DFT results

Calculations on Ru Σ7 (0001) twist GB (hcp) with Mg (replacing Ru at the most compressed boundary site, coverage of one solute atom per 1.33 nm²) with r²SCAN (remark: this method missed its lab check) yield an impurity segregation energy with respect to the substitutional position in bulk Ru (negative = attractive) of -0.16 eV.